PdAu (R3̄m, No. 166), +1% equibiaxial strain in (0001)
functional: PET-OMAD-S (machine-learned potential)
strain-induced change in total energy: 2.259 meV atom⁻¹
mean in-plane stress σ_∥ (positive = tensile): 2.248 GPa

NiAg (R3̄m, No. 166), +3% equibiaxial strain in (112̄0)
functional: r2SCAN meta-GGA
remark: doubtful: it includes the strain energy of another functional's geometry
strain-induced change in total energy: 31.61 meV atom⁻¹

CdI2-type MgI2 (P-3m1), +1.6% biaxial strain in the (0001) plane
functional: r2SCAN+rVV10
strain-induced change in total energy: 3.172 meV atom⁻¹
mean in-plane stress σ_∥ (positive = tensile): 0.925 GPa

Mg2STe (P3m1), +2% biaxial strain in the (0001) plane, other dimensions held
functional: DFT (PBEsol)
strain-induced change in total energy: 6.499 meV atom⁻¹
mean in-plane stress σ_∥ (positive = tensile): 1.816 GPa

Zn₄SnSiO₈ (I4̄, No. 82), -1.5% equibiaxial strain in (110), other strain components zero
functional: DFT (PBEsol)
strain-induced change in total energy: 4.449 meV atom⁻¹
mean in-plane stress σ_∥ (positive = tensile): -3.832 GPa

TaNbO₅ (Pm, No. 6), -2.25% uniaxial strain parallel to [100]
functional: DFT (PBEsol)
strain-induced change in total energy: 5.222 meV atom⁻¹
uniaxial stress σ (positive in tension): -5.285 GPa

Sn₃SiGe₅C₉ (P31m, No. 157), +2% equibiaxial strain in (0001), other strain components zero
functional: SevenNet-0 (machine-learned potential)
strain-induced change in total energy: 12.95 meV atom⁻¹
mean in-plane stress σ_∥ (positive = tensile): 7.374 GPa

ScGaAl₂O₆ (R3, No. 146), +3.6% equibiaxial strain in (101̄0), other strain components zero
functional: CHGNet 0.3.0 (machine-learned potential)
strain-induced change in total energy: 27.67 meV atom⁻¹
mean in-plane stress σ_∥ (positive = tensile): 11.47 GPa